Crystal & Symmetry & Case & Functional & Remark & Result \\
\hline
Sn$_{2}$HfMg & No. 166 & - & optB86b-vdW & - & density of states within about 0.2 eV of the Fermi energy 0.399 states/eV per atom; Fermi-surface average of v$_{F}$ 7.647 10⁵ m/s \\
ordered Ga$_{0.5}$Al$_{0.5}$As$_{0.5}$Sb$_{0.5}$(0 1 0) slab & No. 8 & d$_{slab}$ = 10.6 Å & MS1 & doubtful & density of states within about 0.2 eV of the Fermi energy 0.330 states/eV per atom \\
Ga$_{3}$Pt$_{3}$Sc(10$\bar{1}$1) slab & No. 148 & d$_{slab}$ = 11.0 Å & optPBE-vdW & - & density of states within about 0.2 eV of the Fermi energy 0.401 states/eV per atom \\
Nb$_{3}$B$_{4}$(1 0 0) slab & No. 71 & d$_{slab}$ = 4.7 Å & r²SCAN+SOC & - & density of states within about 0.2 eV of the Fermi energy 0.416 states/eV per atom \\
Ti$_{5}$Te$_{4}$ & No. 87 & - & LDA & - & density of states within about 0.2 eV of the Fermi energy 0.789 states/eV per atom \\
AgPt & No. 129 & - & r²SCAN+SOC & - & density of states within about 0.2 eV of the Fermi energy 0.613 states/eV per atom; Fermi-surface average of v$_{F}$ 5.026 10⁵ m/s \\
Ti4In3 & - & (0001) film, about 12 Å thick ({0001} on the underlying hexagonal axes), with Mg for the outermost In & HSE06 & - & density of states within about 0.2 eV of the Fermi energy 0.443 states/eV per atom; electron spin polarization in an energy window around E$_{F}$ -15.46 %; maximum atom-resolved spin moment 1.807 Bohr magnetons \\
MoTiC$_{2}$ & No. 166 & - & PBEsol & - & density of states within about 0.2 eV of the Fermi energy 0.324 states/eV per atom; Fermi-surface average of v$_{F}$ 5.389 10⁵ m/s \\